- K3Ce2ErS6 (space group C2/m): r2SCAN+rVV10 shifted to the HSE06 gap n∞ 2.01, electronic contribution to the dielectric constant 4.03, index of refraction at 589 nm 2.06, optical anisotropy Δn in the long-wavelength limit 0.098, optical birefringence at 589 nm 0.116, Abbe number 23
- Mg3 Ni1 O4 (space group Cmmm, orthorhombic): r2SCAN+U shifted to the HSE06 gap n∞ 1.78, electronic contribution to the dielectric constant 3.17, index of refraction at 589 nm 1.80, optical anisotropy Δn in the long-wavelength limit 0.002, optical birefringence at 589 nm 0.002, Abbe number 51
- Bi1 O4 Y1 (space group P21/c, monoclinic): r2SCAN shifted to the HSE06 gap n∞ 2.22, electronic contribution to the dielectric constant 4.95, index of refraction at 589 nm 2.38, optical anisotropy Δn in the long-wavelength limit 0.092, optical birefringence at 589 nm 0.114, energy at which direct absorption first reaches 1 per micrometre 2.46 eV
- Nb1 Rb3 Se4 (space group I-43m, cubic): r2SCAN+rVV10 shifted to the HSE06 gap n∞ 2.16, electronic contribution to the dielectric constant 4.67, index of refraction at 589 nm 2.36, energy at which direct absorption first reaches 1 per micrometre 2.61 eV, calculated absorption onset relative to the band gap 0.00 eV, energy at which direct absorption first reaches 10 per micrometre 2.94 eV
- Cr1 Nb1 O6 Sc1 (space group P-31c, trigonal): r2SCAN+U shifted to the HSE06 gap n∞ 2.35, electronic contribution to the dielectric constant 5.51, index of refraction at 589 nm 2.61, optical anisotropy Δn in the long-wavelength limit 0.131, optical birefringence at 589 nm 0.133, energy at which direct absorption first reaches 1 per micrometre 2.22 eV
- C6H3KN2O4 (space group Cc, monoclinic): r2SCAN+rVV10 shifted to the HSE06 gap n∞ 1.70, electronic contribution to the dielectric constant 2.88, index of refraction at 589 nm 1.73, optical anisotropy Δn in the long-wavelength limit 0.361, optical birefringence at 589 nm 0.395, Abbe number 30
- Cd5 Cl12 Mg1 (space group C2/m, monoclinic): r2SCAN+rVV10 shifted to the HSE06 gap n∞ 1.82, electronic contribution to the dielectric constant 3.33, index of refraction at 589 nm 1.86, optical anisotropy Δn in the long-wavelength limit 0.040, optical birefringence at 589 nm 0.042, Abbe number 39
- Cl3 H2 Tl1 (space group C2/c, monoclinic): r2SCAN shifted to the HSE06 gap n∞ 1.81, electronic contribution to the dielectric constant 3.26, index of refraction at 589 nm 1.85, optical anisotropy Δn in the long-wavelength limit 0.116, optical birefringence at 589 nm 0.121, Abbe number 30